Within PBE0, the Ru_Sn defect in SnSrO3 [Imma, No. 74] (1 out of 6) is found to have a M_tot per cell of 2 μB and a maximum spin magnetic moment on a single atom of 1.347 μB.
Within LDA, the Ti_Cu defect in 3R β-CuCNS [R3m, No. 160] (1 out of 16) is found to have a M_tot per cell of 3.002 μB and a maximum spin magnetic moment on a single atom of 1.701 μB.
The Nb_Lu defect (site 2 of 2) in X1-Lu2SiO5 (1 out of 8) was studied in r2SCAN+D3(BJ), where its M_tot per cell equals 2 μB and its maximum spin magnetic moment on a single atom equals 1.159 μB.
The Na_Y defect in VYO4 [C2/c, No. 15] (1 out of 4) was studied in r2SCAN (remark: doubtful), where its M_tot per cell equals 0.044 μB.
The As_O defect in 3R-CuScO2 (As doping level: 12.5%) was studied in PBEsol, where its M_tot per cell equals 0.936 μB and its maximum spin magnetic moment on a single atom equals 0.167 μB.
Within vdW-DF-C09, the V_K (q = 0) defect in KCsS [P4/nmm, No. 129] (24 atoms per supercell) is found to have a M_tot per cell of 0.936 μB and a maximum spin magnetic moment on a single atom of 0.159 μB.
Within r2SCAN, In substituting for Co (site 2 of 2) in Co3B2O6 [Pnnm] (1 in 12) (remark: not the ground state) is found to have a M_tot per cell of 32 μB and a maximum spin magnetic moment on a single atom of 2.656 μB.
A neutral Cr-on-Sc antisite in ScVCr2O6 [R3] (40-atom cell) was studied in r2SCAN, where its M_tot per cell equals 13 μB and its maximum spin magnetic moment on a single atom equals 2.558 μB.
The Rh_Si defect in β-Lu2Si2O7 (Rh doping level: 25%) was studied in LAK, where its M_tot per cell equals 1 μB and its maximum spin magnetic moment on a single atom equals 0.559 μB.
A neutral N interstitial in Sr3MnN3 [Cmcm] (28-atom cell) was studied in r2SCAN+rVV10, where its M_tot per cell equals 1 μB and its maximum spin magnetic moment on a single atom equals 1.663 μB.
Within PBEsol, the Al_As (q = 0) defect in Al2Ga2P3As [Cmm2, No. 35] (32 atoms per supercell) (remark: doubtful: the moment doesn't fit the electron count, so bands are partly filled on this k-mesh) is found to have a M_tot per cell of 0.889 μB and a maximum spin magnetic moment on a single atom of 0.135 μB.
Pb substituting for In in GdInO3 [P63cm] (1 in 6) was studied in PBEsol (remark: doubtful), where its M_tot per cell equals 41.12 μB and its maximum spin magnetic moment on a single atom equals 6.864 μB.
The Mg_Ge defect in phenacite-type Ge3N4 (1 out of 12) was studied in MVS, where its M_tot per cell equals 1.997 μB and its maximum spin magnetic moment on a single atom equals 0.504 μB.
Within optB88-vdW, the Sb_Ga (q = 0) defect (site 5 of 5) in Ga5InAsSb5 [P3m1, No. 156] (36 atoms per supercell) (remark: doubtful) is found to have a M_tot per cell of 0.445 μB and a maximum spin magnetic moment on a single atom of 0.040 μB.
A neutral Sr vacancy in Sr2CoCuP2 [P-6m2] (24-atom cell) was studied in TM (remark: doubtful), where its M_tot per cell equals 5.797 μB.
A neutral F vacancy in HgMnF6 [R-3] (32-atom cell) was studied in r2SCAN+rVV10, where its M_tot per cell equals 13 μB and its maximum spin magnetic moment on a single atom equals 3.317 μB.
The O_i (q = 0) defect in AgTiF6 [P-1, No. 2] (32 atoms per supercell) was studied in r2SCAN, where its M_tot per cell equals 4 μB and its maximum spin magnetic moment on a single atom equals 0.646 μB.
Within PBEsol, a vanadium atom occupying a Cr lattice site in C40 CrSi2 (1 out of 9) (remark: doubtful: the moment doesn't fit the electron count, so bands are partly filled on this k-mesh) is found to have a M_tot per cell of 0.500 μB and a maximum spin magnetic moment on a single atom of 0.104 μB.
The Gd_V defect (9-fold site) in β-V2O5 (1 out of 8) was studied in rVV10, where its M_tot per cell equals 7 μB and its maximum spin magnetic moment on a single atom equals 6.858 μB.
A neutral Hf vacancy in Ba2SrHf2O7 [I4/mmm] (24-atom cell) was studied in PBEsol, where its M_tot per cell equals 4 μB and its maximum spin magnetic moment on a single atom equals 0.709 μB.
Bi substituting for Te in Mo2SSe2Te [P3m1] (1 in 4) was studied in TASK (remark: doubtful: the moment doesn't fit the electron count, so bands are partly filled on this k-mesh), where its M_tot per cell equals 0.750 μB and its maximum spin magnetic moment on a single atom equals 0.128 μB.
Within LDA, the Li_i (q = 0) defect in VHfBr6 [P-31m, No. 162] (24 atoms per supercell) is found to have a M_tot per cell of 8 μB and a maximum spin magnetic moment on a single atom of 2.232 μB.
Within PBEsol, the Sr_La defect (6-fold site) in weberite-type NbLa3O7 [Pnma, No. 62] (1 out of 12) (remark: doubtful) is found to have a M_tot per cell of 0.663 μB and a maximum spin magnetic moment on a single atom of 0.064 μB.
W substituting for Si in K2NiF4-type Ca2SiO4 [I4/mmm] (1 in 5) was studied in LDA, where its M_tot per cell equals 1.999 μB and its maximum spin magnetic moment on a single atom equals 1.264 μB.